Formula & Case & Functional & Remark & log₁₀(P$_{gas}$/1 bar) at T = 25 °C & log₁₀(P$_{gas}$/1 bar) at T = 100 °C & log₁₀(P$_{gas}$/1 bar) at T = 400 °C \\
\hline
additional He atom in a-TiN & mean over cells, most stable site half filled in equilibrium with ideal He gas & PBEsol on rescaled r²SCAN geometries & not checked against measurements; a learned potential made the glass & 20.7 & 17.7 & 12.3 \\